When substitutional N on an O site near the amorphous Al2O3/amorphous InGaZnO4 interface (at a depth of 5.2 Å in amorphous Al2O3 from interface 2, 3-fold coordinated by Al) is calculated with HISS (remark: one site in one model; a metastable level in HSE06; includes a wider rearrangement of the stack; not converged with the cell's size; the same calculation in HSE06 missed its lab check), the Et − Ev (+2/+1), a-InGaZnO4 is 2.79 eV and the Et − Ev (+1/0), a-InGaZnO4 is 2.59 eV.